Simulation summary

N(O)–V(O) in B4 zinc oxide (charge 0, spin 1/2, about Cs symmetry, nucleus: Zn with 3 O at 1.94 to 1.95 Å, with the most spin, mean of 2 alike) was studied in HSE06 (remark: this charge is never the stable one), where its quadrupole coupling eQVzz/h of ⁶⁷Zn equals 38.3 MHz, its field-gradient asymmetry η equals 0.07, its net spin on the atom (in its Voronoi cell) equals 0.186 electrons, its net s spin on the atom (in its PAW sphere) equals 0.025 electrons, its net p spin on the atom (in its PAW sphere) equals 0.031 electrons and its net d spin on the atom (in its PAW sphere) equals 0.005 electrons.